Calculated properties

crystal	space group	case	functional	surface energy [J/m2]
orthorhombic GaInSTe	#31	(100) surface, d_slab = 8.2 Å	PBEsol	0.22